Within TASK, Cd substituting for Si (site 2 of 2) in SiO2 (space group Ibam) (16.7% Cd) is found to have a reflectance at 589 nm of 6.659 %, a refractive index n (λ = 589 nm) of 1.450, an extinction coefficient k at 589 nm of 0.460, a refractive index n (λ = 193 nm) of 1.547 and an extinction coefficient k at 193 nm of 0.004. La3ScO6 (space group R3) was studied in r²SCAN-L (remark: doubtful: the cell isn't fully relaxed), where its formation enthalpy equals -3.6 eV/atom. The point defect $\mathrm{Ni_{Au}}$ (site 1 of 2) in Au$_{4}$InSb (space group P2/c) (1 in 16) was studied in DFT (r2SCAN), where its electronic DOS in a window of about ±0.4 eV centered on the Fermi energy equals 0.357 states/eV per atom. Within DFT (LDA), HfScGe$_{2}$Sb$_{2}$ (space group Imma) is found to have a calculated energy band gap of 0.0 eV. Within DFT-PBEsol, La$_{2}$Al$_{2}$Pb$_{3}$Ge (space group P3m1) is found to have a ρ$_{calc}$ of 7.747 g cm⁻³, an average nearest-neighbor distance of 2.942 Å, an a of 4.841 Å, a lattice parameter c of 10.84 Å, a mean interatomic distance between germanium and its 3 nearest neighbouring atoms of 2.814 Å and a mean interatomic distance between lead and its 3 nearest neighbouring atoms of 2.810 Å. BaSrIrO$_{4}$ (space group Cmcm) was studied in DFT-PBEsol, where its formation enthalpy equals -2.0 eV/atom. The point defect $\mathrm{Ge_{In}}$ (next to 3 As and 1 P) in In$_{2}$Ga$_{3}$P$_{2}$As$_{3}$ (space group Cm) (1 in 6) was studied in PBEsol+D3(BJ), where its calculated widest band gap in the vicinity of the Fermi level equals 0.273 eV and its calculated gap between the highest occupied and lowest unoccupied levels equals 0.000 eV. the CdInAsS (11-20) surface (space group R3m) (6.3 Å film) was studied in HISS, where its electron affinity χ equals 3.8 eV.